When gaseous ZrCl3(Me-amd) (name: trichloro(N,N'-dimethylacetamidinato)zirconium) is calculated with ωB97X-D3(BJ), the smallest ∠(Cl–Zr–N) is 88 deg, the largest ∠Cl–Zr–N is 143 deg and the ∠N–Zr–N is 60 deg.